{"compound": "Ru(0001)-(1×1)-H with H in all fcc hollows", "system": "C atom (in C9H24NO3Si, which has no bond to the surface; bonded to 2 H and 2 C) of reacted (3-aminopropyl)triethoxysilane (turned into C9H24NO3Si (with H from the slab, with no bond to the surface)), 0.63 nm⁻² coverage", "method": "RPBE ΔSCF on r²SCAN+rVV10 geometries", "remark": "its lab check passed, but had no case like this; other products may be lower; the hole is probably overscreened in this small cell", "BE(C 1s) relative to the Fermi edge with single-line experimental calibration [eV]": 286.20}
{"compound": "OH-terminated amorphous SiO₂ (4.1 OH nm⁻²)", "system": "C atom (in C4H10OSi; bonded to 2 H and 2 C) of the adsorbed product of the step O-H* + O-Si(nPr)(OMe)2* → (O)2Si(nPr)(OMe)* + MeOH (earlier: Si(nPr)(OMe)3 binds at O-H and loses OMe as MeOH), 0.69 nm⁻² coverage", "method": "HSE06 ΔSCF on r²SCAN+rVV10 geometries", "remark": "its lab check passed, but had no case like this; one small patch, and a learned potential made the glass; the surface is metastable, as it has a lower form; the product may have lower forms", "EB(C 1s) (adsorbate-free surface E_vac = 0, calibrated to one experimental line) [eV]": 290.87}
{"compound": "gaseous hexamethyldisilazane (SiMe3(NHSiMe3))", "system": "C atom (bonded to 3 H and Si; one of 6 alike), isolated-molecule calculation", "method": "r²SCAN ΔSCF on r²SCAN+rVV10 geometries", "C 1s XPS binding energy on the vacuum scale with single-line experimental calibration [eV]": 289.61, "C 1s BE shift from C with 4 bonded H neighbors in CH₄ vapor [eV]": -1.23, "initial-state C 1s chemical shift referenced to C bonded to 4 H atoms in the free CH₄ molecule [eV]": -0.26, "C 1s final-state shift (screening part only) vs. C bonded to 4 H in CH₄(g) [eV]": -0.97}
{"compound": "clean monoclinic ZrO₂(1̄11) surface", "system": "C atom (bonded to 3 H and Si; one of 3 alike) of intact adsorbed SiMe3Cl, 0.75 nm⁻² coverage", "method": "PBEsol ΔSCF on r²SCAN+rVV10 geometries", "remark": "its lab check passed, but had no case like this; at best metastable, as a reacted form is lower", "EB(C 1s) (adsorbate-free surface E_vac = 0, calibrated to one experimental line) [eV]": 290.16}
{"compound": "Ir(111), with a quarter layer of O in fcc hollows (2×2)", "system": "C atom (bonded to 3 H and Si; C-Si 1.90 Å) of intact adsorbed SiMe4, coverage 0.98 per nm²", "method": "PBEsol ΔSCF on r²SCAN+rVV10 geometries", "remark": "its lab check passed, but had no case like this", "BE(C 1s) relative to the Fermi edge with single-line experimental calibration [eV]": 283.15}
{"compound": "clean Mo(110) surface", "system": "C atom (in C5H5; bonded to H and 2 C, and to 2 Mo of the surface; one of 4 alike) of the adsorbed product of the step RuCp2 → Ru(C5H5)* + C5H5*, 0.89 nm⁻² coverage", "method": "RPBE ΔSCF on r²SCAN+rVV10 geometries", "remark": "its lab check passed, but had no case like this; the product may have lower forms", "BE(C 1s) relative to the Fermi edge with single-line experimental calibration [eV]": 284.27}
{"compound": "bare RuAl(110)", "system": "C atom (in C4H4S; bonded to H and 2 C, and to Ru of the surface) of reacted thiophene (rearranged), coverage 1.00 per nm²", "method": "r²SCAN ΔSCF on r²SCAN+rVV10 geometries", "remark": "its lab check passed, but had no case like this; other products may be lower", "BE(C 1s) relative to the Fermi edge with single-line experimental calibration [eV]": 284.36}
{"compound": "amorphous Si3N4 with 4.3 NH2 and 4.3 NH per nm²", "system": "C atom (bonded to 3 H and N; C-N 1.46 Å) of intact adsorbed Zr(NMe2)4, coverage 0.86 per nm²", "method": "r²SCAN ΔSCF on r²SCAN+rVV10 geometries", "remark": "its lab check passed, but had no case like this; one small patch, and a learned potential made the glass; the surface is metastable, as it has a lower form; partly dissociated, with a bond stretched by over 18%; a bond of the surface opens", "EB(C 1s) (adsorbate-free surface E_vac = 0, calibrated to one experimental line) [eV]": 289.10}
{"compound": "hydroxylated (1̄11) face of monoclinic-phase HfO₂ bearing 2.3 terminal and 2.3 bridging OH groups per square nanometer", "system": "C atom (bonded to 3 H and Al; C-Al 1.98 Å) of intact adsorbed AlMe2Cl, 0.76 nm⁻² coverage", "method": "r²SCAN ΔSCF on r²SCAN+rVV10 geometries", "remark": "its lab check passed, but had no case like this", "EB(C 1s) (adsorbate-free surface E_vac = 0, calibrated to one experimental line) [eV]": 288.33}
{"compound": "clean W(110) surface", "system": "C atom (in C4F3; bonded to F and C, and to 3 W of the surface) of reacted hexafluorobutadiene (split into 3 × F (on W) and C4F3 (on W)), 0.88 nm⁻² coverage", "method": "RPBE ΔSCF on r²SCAN+rVV10 geometries", "remark": "its lab check passed, but had no case like this; other products may be lower", "BE(C 1s) relative to the Fermi edge with single-line experimental calibration [eV]": 285.68}
{"compound": "gaseous pivalic acid (tBuCOOH)", "system": "C atom (bonded to 2 O and C), isolated-molecule calculation", "method": "PBEsol ΔSCF on r²SCAN+rVV10 geometries", "C 1s XPS binding energy on the vacuum scale with single-line experimental calibration [eV]": 294.51, "C 1s BE shift from C with 4 bonded H neighbors in CH₄ vapor [eV]": 3.67}
{"compound": "bare GaN(10-10)", "system": "C atom (in C2H6N; bonded to 3 H and N; one of 2 alike) of the adsorbed product of the step SiMe3(NMe2) → SiMe3* + NMe2*, coverage 1.01 per nm²", "method": "HSE06 ΔSCF on r²SCAN+rVV10 geometries", "remark": "its lab check passed, but had no case like this; the product may have lower forms", "EB(C 1s) (adsorbate-free surface E_vac = 0, calibrated to one experimental line) [eV]": 289.85}
{"compound": "hydroxyl-covered hexagonal La₂O₃(0001) bearing 10.0 OH groups per square nanometer", "system": "C atom (in CH3O3S; bonded to 3 H and S) of the adsorbed product of the step OH* + MeSO3H → O3SMe* + H2O, 0.83 nm⁻² coverage", "method": "PBEsol ΔSCF on r²SCAN+rVV10 geometries", "remark": "its lab check passed, but had no case like this; one of several forms of this termination; the surface is metastable, as it has a lower form; the product may have lower forms; a little less sure, as it converged slowly", "EB(C 1s) (adsorbate-free surface E_vac = 0, calibrated to one experimental line) [eV]": 290.14}
{"compound": "clean (100) surface of silicon with p(2×2) ordering of buckled dimers", "system": "C atom (in CH3; bonded to 3 H, and to Si of the surface) of reacted ZnMe2 (split into CH3Zn (on Si) and CH3 (on Si)), 0.85 nm⁻² coverage", "method": "PBEsol ΔSCF on r²SCAN+rVV10 geometries", "remark": "its lab check passed, but had no case like this; other products may be lower", "EB(C 1s) (adsorbate-free surface E_vac = 0, calibrated to one experimental line) [eV]": 289.15}
{"compound": "gaseous tert-butanethiol (tBuSH)", "system": "C atom (bonded to 3 H and C; one of 3 alike), isolated-molecule calculation", "method": "r²SCAN ΔSCF on r²SCAN+rVV10 geometries", "C 1s XPS binding energy on the vacuum scale with single-line experimental calibration [eV]": 290.59, "C 1s BE shift from C with 4 bonded H neighbors in CH₄ vapor [eV]": -0.25, "initial-state C 1s chemical shift referenced to C bonded to 4 H atoms in the free CH₄ molecule [eV]": 0.48, "C 1s final-state shift (screening part only) vs. C bonded to 4 H in CH₄(g) [eV]": -0.73}
{"compound": "bare amorphous InGaZnO₄ substrate", "system": "C atom (in C9H17N2Zr; bonded to H, 2 C and Zr; one of 5 alike) of reacted ZrCp(NMe2)3 (split into C9H17N2Zr (on O and Zn) and C2H6N (on Ga)), 0.86 nm⁻² coverage", "method": "PBEsol ΔSCF on r²SCAN+rVV10 geometries", "remark": "its lab check passed, but had no case like this; one small patch, and a learned potential made the glass; other products may be lower", "EB(C 1s) (adsorbate-free surface E_vac = 0, calibrated to one experimental line) [eV]": 291.19}
{"compound": "gaseous tris(tert-butoxy)(hydroxy)silane (Si(OH)(OtBu)3)", "system": "C atom (bonded to O and 3 C; one of 3 alike), isolated-molecule calculation", "method": "r²SCAN ΔSCF on r²SCAN+rVV10 geometries", "C 1s XPS binding energy on the vacuum scale with single-line experimental calibration [eV]": 292.01, "C 1s BE shift from C with 4 bonded H neighbors in CH₄ vapor [eV]": 1.17, "initial-state C 1s chemical shift referenced to C bonded to 4 H atoms in the free CH₄ molecule [eV]": 2.32, "C 1s final-state shift (screening part only) vs. C bonded to 4 H in CH₄(g) [eV]": -1.15}
{"compound": "clean GaAs(110) surface", "system": "C atom (in C2H6Ga; bonded to 3 H and Ga; one of 2 alike) of reacted GaMe3 (split into C2H6Ga (on As) and CH3 (on Ga)), 0.74 nm⁻² coverage", "method": "HSE06 ΔSCF on r²SCAN+rVV10 geometries", "remark": "its lab check passed, but had no case like this; other products may be lower", "EB(C 1s) (adsorbate-free surface E_vac = 0, calibrated to one experimental line) [eV]": 288.79}